polar orthorhombic HfO2 (Pca2_1), cobalt interstitial
functional: r2SCAN
remark: this charge state isn't settled
cobalt Bader net charge at a total defect charge of +5: 1.55 e
cobalt Bader net charge at a total defect charge of +4: 1.51 e
cobalt Bader net charge at a total defect charge of +2: 1.07 e

cubic Y2O3 (Ia-3), vacancy of O next to a vacancy of O, charge -1, spin 1/2, about C2 symmetry, nucleus: Y with 5 O at 2.28 to 2.31 Å, 3.96 Å from the atom with the most spin, mean of 2 alike
functional: r²SCAN on HSE06 geometries
net spin within the atom's Voronoi cell: 0.104 electrons

α-cristobalite SiO2(101) slab with single (Q3) silanols at a coverage of 4.9 nm⁻², surface O atom (bonded to H and Si, and to Ga of the adsorbate; donating an H bond to O; 0.1 Å below the adsorbate-free surface's top heavy atom) beside intact adsorbed GaCl3, at a coverage of 0.61/nm²
functional: r²SCAN ΔSCF on r²SCAN+rVV10 geometries
remark: its lab check passed, but had no case like this
O 1s XPS binding energy referred to the vacuum level of the surface before adsorption and calibrated to a single measured peak: 539.66 eV
O 1s core-level shift with respect to the substrate line: 1.69 eV
initial-state O 1s chemical shift referenced to the substrate signal: 1.65 eV
final-state relaxation term in BE(O 1s) − BE(substrate O 1s): 0.04 eV

neutral Na atom interacting with a neutral Xe atom in vacuum, μ < 0 if Xe is δ−, lowest-energy electronic solution found
functional: scalar-relativistic r²SCAN
remark: the basis may hold a barely bound electron too tightly
μ(R = 0.35 Å): 0.19 D

Si(111) covered by 1 ML H (one per top Si atom), etch step (*Si)3SiH + Cl2(g) → (*Si)3SiCl + HCl(g) (Cl2 replacing H), surface area of 1.15 nm² per cell
functional: transition-state theory on HSE06-D3(BJ)//r²SCAN+rVV10
remark: r2SCAN+rVV10 missed its lab check on barriers; a lower path may exist
log10 of the pseudo-first-order rate constant in s⁻¹ per free site, from the gas at 1 Torr and 25 °C: -1.5
log10 of the pseudo-first-order rate constant in s⁻¹ per free site, from the gas at 1 Torr and 250 °C: 0.5
log10 of the pseudo-first-order rate constant in s⁻¹ per free site, from the gas at 1 Torr and 600 °C: 1.7
log10(k/s⁻¹) from the adsorbed state at 25 °C: 4.6
log10(k/s⁻¹) from the adsorbed state at 250 °C: 8.1
log10(k/s⁻¹) from the adsorbed state at 600 °C: 10.0

N2/NiAl(110) adsorption system with a bare substrate, 1.08 intact molecules per nm²
functional: r²SCAN+rVV10
remark: this method missed its lab check
ΔE_ads (negative means binding): -0.21 eV

the second transition state in the aqueous cleavage of the Si-H bond of SiHF2-H by water, 3 further explicit waters, in pure water, associative path; at this point: Si-H breaks and H transfer
functional: B3LYP-D4/C-PCM
Si–H distance to the leaving group: 1.709 Å
imaginary frequency magnitude: 926 cm^-1

Ge–Ge bond cleavage in the SiGe cluster model GeH(GeH3)(SiH3)-GeH3 by F⁻ in aqueous solution, 1 M etchant, +3 explicit H2O, direct reaction, no adduct formed
functional: r²SCAN-D4/SMD//B3LYP-D4
remark: this method missed its lab check; the change with temperature is unreliable; ωB97M-V's barriers for Ge and SiGe are far above those from measured etch rates
log10 of the Eyring rate constant per bond (s⁻¹) at 80 °C and 1 M etchant: -11.3